Simulation summary

Formula, Space group, System, Theory, Remark, Result, experiment
titanium oxybromide, "Pmmn, no. 59", -, PBE+D3(BJ), -, calculated E_g 0.00 eV, band gap 1.65 eV (bulk)
CoNi₂Si₆, "Immm, no. 71", -, LDA, doubtful: it includes the strain energy of another functional's geometry, formation enthalpy -0.46 eV atom⁻¹, -
N₂ScY, "P4/mmm, no. 123", -, PET-OMat-S (machine-learned potential), -, G_H 130.3 GPa; Young's modulus (Voigt–Reuss–Hill average) 311.3 GPa; elastic constant C11 344.6 GPa; elastic constant C12 76.65 GPa; elastic constant C13 86.96 GPa; elastic constant C33 340.5 GPa, -
B-tantalum(V) oxide (001), "C2/c, no. 15", film 13.4 angstroms in thickness, SCAN, -, electron affinity χ 5.57 eV, Ta2O5 (phase not stated): electron affinity 3.3 eV